First-principles data

gas-phase dissociative ionization e⁻ + Al(iPr)2 → Al(iPr)⁺ + iPr + 2 e⁻ | CCSD(T)//ωB97X-D3(BJ) (remark: not checked against measurements) | thermodynamic energy threshold E_thr at 0 K: 8.77 eV
metal-to-metal interface of bcc Mo(110) with an interfacial Cl dose of 3.6 × 10¹⁴ at/cm², written bottom/top, parallel close-packed rows | PBEsol + Landauer transport (remark: the same calculation in r2SCAN missed its lab check on sharp joins of pure metals; an idealized interface) | specific resistance: 0.606 fΩ m² | mean probability of electron backscattering at the interface: 42.0 % | Landauer conductance divided by cross-sectional area: 0.6926 ×10¹⁵ S/m²
gaseous GeH3(OSiMe3), name: (trimethylsiloxy)germane | binary-encounter-Bethe (BEB) theory on Hartree-Fock orbitals with an ωB97M-V threshold (remark: not checked against measurements) | total ionization cross section at an incident electron energy of 70 eV: 17.1 Å² | total ionization cross section at an incident electron energy of 100 eV: 16.6 Å² | total ionization cross section at an incident electron energy of 200 eV: 13.0 Å² | total ionization cross section at an incident electron energy of 500 eV: 7.56 Å² | total ionization cross section at an incident electron energy of 1000 eV: 4.56 Å²
gaseous hexafluorobutadiene (C4F6), C atom (bonded to 2 C and F; one of 2 alike), isolated gas-phase molecule | r2SCAN+rVV10 | shortest C–C bond length: 1.33 Å | longest C-C bond distance: 1.44 Å | C-F bond distance: 1.35 Å
Pt on Au(110) in pseudomorphic registry, 2-layer film | r2SCAN+rVV10 (remark: two layers have merged into one denser, buckled layer) | WF: 5.83 eV | nearest-neighbor distance from the first layer to substrate Au: 2.81 Å | Bader charge q per atom, first atomic layer: -0.06 e | abs(m_s) per atom in the topmost layer, Hirshfeld partitioning: 0.00 Bohr magnetons | top-layer d-band centroid relative to the Fermi energy: -2.42 eV
amorphous HfO2 with 6.7 OH per nm², MoCl5 adsorbed on a full inhibitor layer of aniline (bound by aniline + OH* → C6H6N* + H2O; 4.2 per nm²), less one molecule per cell,, 1.19 nm² cell | HSE06-D3(BJ)//r2SCAN+rVV10 (remark: not checked against measurements; includes a rearrangement of the surface; one patch of a glass that a learned potential made) | ΔE_ads for the molecularly adsorbed state (negative = stable): -1.98 eV
Ru(0001) with a quarter monolayer of atomic oxygen adsorbed at hcp hollows in a (2×2) arrangement, Cl atom (in Cl3OW; bonded to W) of reacted WOCl4 (split into Cl3OW (on O and Ru) and Cl (on Ru)), adsorbed at an areal density of 0.99/nm² | r2SCAN ΔSCF on r2SCAN+rVV10 geometries (remark: not checked against measurements; other products may be lower) | BE(Cl 2p3/2) + Φ(adsorbate-free surface) − BE(Cl 2p3/2, Cl bonded to W in WOCl4 gas): -2.96 eV | initial-state contribution to the Cl 2p3/2 core-level shift relative to Cl bonded to W in gas-phase WOCl4, with the work function of the adsorbate-free surface added: -0.80 eV | final-state term of ΔBE(Cl 2p3/2) vs. Cl bonded to W in gas-phase WOCl4, after adding the work function Φ of the adsorbate-free surface: -2.16 eV
reaction Ti(N(CH3)2)2Cl2(g) + Si2Cl6(g) + 3 H2(g) → TiSi2(s) + 2 CH3NCH2(g) + 8 HCl(g) | ωB97M-V with measured sublimation enthalpies and rev-vdW-DF2's formation energy of the solid (remark: this method missed its lab check) | Δ_rH(298 K): 7.69 eV
Si(110), with one H on each top Si atom, etch step (*Si)(*SiH)2SiH + HCl(g) → (*Si)(*SiH)2SiCl + H2(g) (HCl replacing H), 1.25 nm² cell | HSE06-D3(BJ)//r2SCAN+rVV10 (remark: not checked against measurements) | adsorption energy E_ads before reaction (negative = exothermic): -0.16 eV | ΣE(isolated products) − ΣE(isolated reactants): -0.80 eV | reaction energy from separated reactants to adsorbed products: -0.11 eV
gas-phase oxidative addition of H2O to Rh(CH2CHCH2)(CO)2 to form RhH(CH2CHCH2)(OH)(CO)2 | ωB97X-D3(BJ) (remark: a species has a lower, rearranged form) | separation in the product of the oxygen and hydrogen atoms whose bond was cleaved: 2.53 Å | O–H Mayer bond order in the product (broken bond): 0.03 | distance between the newly bonded Rh and O atoms in the product: 2.02 Å | Mayer bond order of the product's new rhodium–oxygen bond: 0.78 | distance between the newly bonded Rh and H atoms in the product: 1.56 Å | Mayer bond order of the product's new rhodium–hydrogen bond: 0.84
two-atom system of uncharged Rh and I in free space, pair energy minus the sum of the isolated-atom energies, lowest state found | scalar-relativistic PBE0 (remark: not checked against measurements) | pair potential V(r) at r = 1.4 Å: 44.84 eV | pair potential V(r) at r = 1.5 Å: 27.78 eV | pair potential V(r) at r = 1.6 Å: 16.73 eV | pair potential V(r) at r = 1.8 Å: 4.860 eV | pair potential V(r) at r = 2 Å: -0.095 eV | pair potential V(r) at r = 2.2 Å: -2.050 eV
wurtzite GaN with Be on 4.17% of the cation sites and Sn on 4.17% of the cation sites, stress-free, one quasi-random Ga44Be2Sn2N48 cell | r2SCAN+rVV10 | unit-cell volume per cation site: 22.59 Å³ | ratio of the c to the a lattice parameter: 1.628 | average internal parameter u: 0.3768